Within rVV10, C6H8N2O2 [P21/c] (-2% equibiaxial strain in (010)) is found to have a strain energy per atom of 0.873 meV/atom and a mean in-plane stress σ∥ (positive = tensile) of -0.868 GPa.
Rh8Au [I4/mmm] (-1% equibiaxial strain in (001)) was studied in GFN1-xTB (tight binding), where its strain energy per atom equals 1.915 meV/atom and its mean in-plane stress σ∥ (positive = tensile) equals -2.655 GPa.
Within MACE-MPA-0+D3(BJ) (machine-learned potential), CdHgOTe [P-4] (-0.75% equibiaxial strain in (001)) is found to have a strain energy per atom of 0.104 meV/atom and a mean in-plane stress σ∥ (positive = tensile) of -0.093 GPa.
Sc3Ru2Ga [P4/mmm] (+1% equibiaxial strain in (001)) was studied in MACE-MPA-0 (machine-learned potential), where its strain energy per atom equals 2.391 meV/atom and its mean in-plane stress σ∥ (positive = tensile) equals 2.179 GPa.
Within DFT-PBEsol, 36H-SiC [P3m1] (-0.75% biaxial strain in the (0001) plane) is found to have a strain energy per atom of 2.201 meV/atom and a mean in-plane stress σ∥ (positive = tensile) of -4.614 GPa.
Within DFT-r2SCAN, α-bismuth oxide (+4.5% equibiaxial strain in (001)) is found to have a strain energy per atom of 18.58 meV/atom and a mean in-plane stress σ∥ (positive = tensile) of 3.714 GPa.
Au8Ag [I4/mmm] (+0.5% uniaxial strain along [110]) was studied in EAM (force field), where its strain energy per atom equals 0.110 meV/atom and its uniaxial stress (+ tensile, − compressive) equals 0.464 GPa.
Within DFT (LDA), PoSe2 [R-3m] (+3% strain along the [1-100] axis, no transverse cell relaxation) is found to have a strain energy per atom of 5.718 meV/atom and a uniaxial stress (+ tensile, − compressive) of 2.205 GPa.
Within Stillinger-Weber (force field), cadmium sulfide [R3m] (under uniaxial strain of +1.5% in the [1-100] direction) is found to have a strain energy per atom of 1.779 meV/atom and a uniaxial stress (+ tensile, − compressive) of 1.539 GPa.
nickel disilicide [Fm-3m] (+1.5% equibiaxial strain in (001)) was studied in GFN1-xTB (tight binding), where its strain energy per atom equals -0.103 meV/atom and its mean in-plane stress σ∥ (positive = tensile) equals 0.174 GPa.
Within DFT-r2SCAN, Ta3W2Mo [Cmmm] (-0.5% equibiaxial strain in (100)) (remark: doubtful) is found to have a strain energy per atom of 0.656 meV/atom.
Within PET-OMAD-S (machine-learned potential), Pb4SSe2Te [C2/m] ((001) in-plane biaxial strain of +1.5%, no out-of-plane cell relaxation) is found to have a strain energy per atom of 4.723 meV/atom and a mean in-plane stress σ∥ (positive = tensile) of 1.644 GPa.
Within DFT-PBEsol, Fe2Pd3Pt2Ni [Amm2] (under uniaxial strain of -1.5% in the [010] direction) (remark: doubtful) is found to have a strain energy per atom of 2.690 meV/atom.
Within PET-OMat-S (machine-learned potential), VAu2 [Cmcm] (-1% equibiaxial strain in (001)) (remark: doubtful) is found to have a strain energy per atom of 3.084 meV/atom and a mean in-plane stress σ∥ (positive = tensile) of -3.064 GPa.
C11b Cr2Al [I4/mmm] (+1% uniaxial strain along [100]) was studied in PET-MAD-S 1.6 (machine-learned potential), where its strain energy per atom equals 0.852 meV/atom and its uniaxial stress (+ tensile, − compressive) equals 2.262 GPa.
Within rVV10, fcc argon ((111) in-plane biaxial strain of +1.6%, no out-of-plane cell relaxation) is found to have a strain energy per atom of 0.425 meV/atom and a mean in-plane stress σ∥ (positive = tensile) of 0.172 GPa.
Within PET-MAD-S 1.6 (machine-learned potential), ordered TaW0.8Mo0.2 [P4/mmm] (under uniaxial strain of +3% in the [110] direction) is found to have a strain energy per atom of 7.115 meV/atom and a uniaxial stress (+ tensile, − compressive) of 4.707 GPa.
Within DFT-r2SCAN, In3Al2Sb2As3 [Imm2] (+1% equibiaxial strain in (010)) is found to have a strain energy per atom of 1.997 meV/atom and a mean in-plane stress σ∥ (positive = tensile) of 1.125 GPa.
palmierite-type strontium orthovanadate (+1.5% equibiaxial strain in (0001)) was studied in DFT-PBEsol, where its strain energy per atom equals 2.126 meV/atom and its mean in-plane stress σ∥ (positive = tensile) equals 1.834 GPa.
PtNi4 [I4/m] (+0.8% equibiaxial strain in (001)) was studied in MEAM (force field), where its strain energy per atom equals 1.177 meV/atom and its mean in-plane stress σ∥ (positive = tensile) equals 2.038 GPa.
Within rVV10, C6FI2N3O6 [C2] (under uniaxial strain of -2% in the [001] direction) is found to have a strain energy per atom of 0.215 meV/atom and a uniaxial stress (+ tensile, − compressive) of -0.221 GPa.
Within PET-OMat-S (machine-learned potential), Si3C4 [C2/m] (+1.5% shear strain between [100] and [010]) is found to have a strain energy per atom of 1.235 meV/atom and a τ_shear of 2.660 GPa.
Within PET-OMAD-S (machine-learned potential), In3Sc2N5 [C2/m] (+1% uniaxial strain along [001]) is found to have a strain energy per atom of 1.115 meV/atom and a uniaxial stress (+ tensile, − compressive) of 3.001 GPa.
Hf5Zn3 [P4/mmm] (-3% biaxial strain in the (001) plane) was studied in DFT-PBEsol (remark: doubtful), where its strain energy per atom equals 7.376 meV/atom.
Within EAM (force field), B2 PdAl [Pm-3m] (+1% uniaxial strain along [111], other dimensions held) is found to have a strain energy per atom of 0.689 meV/atom and a uniaxial stress (+ tensile, − compressive) of 1.371 GPa.
strontium zirconate [Cmcm] (under +5.4% shear between [100] and [001]) was studied in rigid-ion Morse (force field), where its strain energy per atom equals 9.704 meV/atom and its τ_shear equals 4.093 GPa.
Pb7Bi2 [P-31m] (-1.6% biaxial strain in the (0001) plane) was studied in PET-OMAD-S (machine-learned potential), where its strain energy per atom equals 3.070 meV/atom and its mean in-plane stress σ∥ (positive = tensile) equals -1.064 GPa.
Hf3CdC2 [P63/mmc] (+0.8% biaxial strain in the (11-20) plane) was studied in PET-OMAD-S (machine-learned potential), where its strain energy per atom equals 1.682 meV/atom and its mean in-plane stress σ∥ (positive = tensile) equals 2.090 GPa.
MnPt3 [P4/mmm] ((001) in-plane biaxial strain of +2.4%, no out-of-plane cell relaxation) was studied in DFT-PBEsol (remark: doubtful), where its strain energy per atom equals 25.55 meV/atom.
Within Tersoff (force field), wurtzite ZnO [P63mc] (+0.75% shear strain between [11-20] and [1-100]) is found to have a strain energy per atom of 0.101 meV/atom and a τ_shear of 0.412 GPa.
Ir8Ni3 [C2/m] (under uniaxial strain of -0.75% in the [001] direction) was studied in PET-OMat-S (machine-learned potential), where its strain energy per atom equals 0.703 meV/atom and its uniaxial stress (+ tensile, − compressive) equals -2.228 GPa.
Sc5Ge3 [P63/mcm] (-1.5% equibiaxial strain in (0001)) was studied in PET-OMAD-S (machine-learned potential), where its strain energy per atom equals 6.211 meV/atom and its mean in-plane stress σ∥ (positive = tensile) equals -3.504 GPa.